Calculated properties

Calculations on cubic PdIn [Pm-3m] with LDA yield a mean energy for a set of vacant lattice sites of 0.34 eV.
Calculations on orthorhombic La2Pd3Ga2 [Cmcm] with r²SCAN yield a mean energy for a set of vacant lattice sites of 1.23 eV.
With r²SCAN, we obtain for orthorhombic Co3AlSi5 [Imm2] a mean energy for a set of vacant lattice sites of 1.36 eV.
Calculations on TiMoAl2Si2 [Amm2] with r²SCAN yield a mean energy for a set of vacant lattice sites of 0.78 eV.
Calculations on Dy5Zr3Ir2Al2 [F-43m] with r²SCAN yield a mean energy for a set of vacant lattice sites of 1.88 eV.
Calculations on tetragonal HfZrGe [P4/mbm] with r²SCAN yield a mean energy for a set of vacant lattice sites of 3.22 eV.
With r²SCAN, we obtain for trigonal MoOs3Al2 [P-3m1] a mean energy for a set of vacant lattice sites of 1.55 eV.
Calculations on Zr15Ni16Sn14Sb2 [Cm] with r²SCAN yield a mean energy for a set of vacant lattice sites of 2.53 eV.
With r²SCAN, we obtain for Sc3Ir2Si3 [Cmcm] a mean energy for a set of vacant lattice sites of 1.93 eV.
With r²SCAN, we obtain for orthorhombic NaSrAg [Cmcm] a mean energy for a set of vacant lattice sites of 0.84 eV.
Calculations on trigonal Ti4Fe7Si [P-3m1] with r²SCAN yield a mean energy for a set of vacant lattice sites of 2.18 eV.
Calculations on tetragonal pentaniobium trisilicide (Nb5Si3) [I4/mcm] with r²SCAN yield a mean energy for a set of vacant lattice sites of 2.21 eV.
With r²SCAN, we obtain for tetragonal YRh2Si2 [I4/mmm] a mean energy for a set of vacant lattice sites of 2.11 eV.
With r²SCAN, we obtain for rhombohedral Hf2Co3Al [R-3m] a mean energy for a set of vacant lattice sites of 2.20 eV.
With r²SCAN, we obtain for trigonal YTaBe2Si2 [P-3m1] a mean energy for a set of vacant lattice sites of 1.54 eV.
With PBEsol, we obtain for Sc3Ti2Ge3 [P63/mcm] a mean energy for a set of vacant lattice sites of 2.54 eV.